First-principles data

PBEsol gives HfNbN in P4/mmm a volume per atom of 14 A^3/atom.

AMSET (r2SCAN's bands fitted to HSE06's, with spin-orbit coupling) gives wurtzite GaP in P63mc (temperature: 300, bands: hse06, carriers: holes, doping: 19) a p-type carrier mobility at room temperature computed with AMSET of 235 cm² V⁻¹ s⁻¹, an AMSET hole mobility along the second-best axis at room temperature of 276 cm² V⁻¹ s⁻¹, a fraction of hole scattering due to polar phonons in the pure crystal at room temperature of 89 %, a Fröhlich scattering rate for holes in the pristine material at room temperature of 10.7 per ps, a hole mobility at p = 10¹⁹ cm⁻³ and 300 K (AMSET) of 98 cm² V⁻¹ s⁻¹ and an electrical conductivity σ computed with AMSET for 10¹⁹ cm⁻³ hole doping at room temperature of 157 S/cm. Experiment gives GaP (zincblende, F-43m) a hole mobility of 150 cm²/(V s) (300 K).